Simulation summary

* anti-ReO3 Cu<sub>3</sub>N, uniaxially strained by -1.5% along [111]: CAM-B3LYP computed smallest direct gap 4.385 eV, strain energy E<sub>s</sub> 0.633 meV atom⁻¹, uniaxial stress (tension positive) -0.948 GPa [experiment: Cu3N (Pm-3m): smallest direct gap 2.15 eV (film, deposited in pure N2 at 5.0 Pa, Tauc plot)]
* monoclinic Bi<sub>4</sub>InTl<sub>3</sub>Ba<sub>4</sub> (Cm): PBEsol+D3(BJ) (remark: doubtful: it includes the strain energy of another functional's geometry) formation enthalpy -0.6 eV per atom
* Ta2TiC3 (Immm): PBEsol cell volume per atom 11 Å^3/atom
* hexagonal TaB<sub>2</sub> (P6<sub>3</sub>/mmc): WC density of states within about 0.4 eV of the Fermi energy 0.108 states/eV per atom
* CrHfAs2 (P-3m1), +2% biaxial strain in the (0001) plane: r2SCAN net spin moment 0.0 Bohr magnetons per atom
* rhombohedral Cd<sub>4</sub>MgSe<sub>5</sub> (R3m), (0001)-plane biaxial strain: +1.2%: HSE06 cell volume per atom 29 Å^3/atom
* YInN2 (I-42d): LDA (remark: doubtful: it includes the strain energy of another functional's geometry) formation enthalpy -1.1 eV per atom
* monoclinic Pt<sub>2</sub>K<sub>4</sub>SeS<sub>3</sub> (C2): PBEsol low-frequency dielectric constant 10
* Pd2AgSn (P4/mmm): HSE06 (remark: doubtful: it includes the strain energy of another functional's geometry) formation enthalpy -0.5 eV per atom
* monoclinic VHfSe<sub>2</sub>Te<sub>2</sub> (P2/m): LDA (remark: doubtful) formation enthalpy -0.8 eV per atom
* trigonal Al<sub>2</sub>In<sub>4</sub>N<sub>5</sub>As (P3m1): PBEsol formation enthalpy -0.2 eV per atom
* Ca4Ir2InGaN2 (I4/mmm): HISS (remark: doubtful: the cell and its end members may not have kept one structure) E<sub>mix</sub> (ref. Ca<sub>2</sub>IrInN and Ca<sub>2</sub>IrGaN, both P4/mmm) 2.685 meV atom⁻¹
* rhombohedral SnGeSSe (R3m): PBEsol (remark: doubtful: it relaxed to a cell whose proportions differ from the given one's by over 8%) G<sub>VRH</sub> 30.59 GPa, polycrystalline Young's modulus (Hill) 76.11 GPa, second-order elastic constant C<sub>11</sub> 104.6 GPa, second-order elastic constant C<sub>12</sub> 25.52 GPa, second-order elastic constant C<sub>13</sub> 34.48 GPa, second-order elastic constant C<sub>33</sub> 59.66 GPa
* tetragonal HgCu<sub>2</sub>LaSi (I4mm), constrained to the LaZn<sub>2</sub>HgSi lattice: r2SCAN density of states within about 0.2 eV of the Fermi energy 0.487 states/eV per atom
* orthorhombic CuAgO<sub>2</sub> (Pmmm): PBEsol density of states within about 0.2 eV of the Fermi energy 0.496 states/eV per atom, mean Fermi speed 3.323 10⁵ m/s, direction-averaged Drude plasma frequency 3.592 eV, ρ<sub>0λ</sub> averaged over transport directions 13.88 10⁻¹⁶ Ω m²
* ScIr2In (P4/mmm): TPSS computed band gap E<sub>g</sub> 0.0 eV